Simulation summary

According to HSE06 hybrid DFT, BaIn2P2 in P21/m, No. 11 has a theoretical band gap of 0.92 eV.
According to HSE06 hybrid DFT, beta-germanium(IV) selenide in P21/c, No. 14 has a theoretical band gap of 2.44 eV. As measured, GeSe2 (P21/c) has a band gap of 2.5 eV (crystalline).
At the r2SCANh level, hexagonal YGaO3 in P63cm, No. 185 shows a theoretical band gap of 4.58 eV.
At the HSE06 hybrid DFT level, SrAl9ZrO15(BO3) in P63/m, No. 176 shows a theoretical band gap of 7.17 eV.
According to G0W0 with spin-orbit coupling, Ga4GeSb2Te in I-42m, No. 121 has a theoretical band gap of 0.61 eV.
At the HSE06 hybrid DFT level, Tl2BeCl4 in Pnma, No. 62 shows a theoretical band gap of 5.01 eV.
At the r2SCAN meta-GGA level, Sr2Sc2Ge2O in I4/mmm shows a theoretical band gap of 0.00 eV.
At the r2SCAN+U level, Cr4SiSe8 in F-43m, No. 216 shows a theoretical band gap of 0.60 eV.
At the HSE06 hybrid DFT level, AgZn3GaS5 in C2221, No. 20 shows a theoretical band gap of 2.66 eV.
At the r2SCAN meta-GGA level, Ag2ZnSnS4 in I-42m shows a theoretical band gap of 0.63 eV.
According to DD-r2SCANH with spin-orbit coupling, In2O(PO4) in P-1 has a theoretical band gap of 4.38 eV.
According to r2SCAN+rVV10, AgCd2AlS4 in Pmn21, No. 31 has a theoretical band gap of 1.97 eV.
According to PBE0, TlBiF4 in P21/m, No. 11 has a theoretical band gap of 5.59 eV.
According to GW (G0W0 from r2SCAN), breyite (monocalcium silicate) has a theoretical band gap of 7.99 eV.
At the HSE06 with spin-orbit coupling level, NaGaGe2O6 in C2/c shows a theoretical band gap of 4.80 eV.
At the an optimally tuned hybrid with spin-orbit coupling level, Zn3Hf2O7 in Cmc21, No. 36 shows a theoretical band gap of 5.04 eV.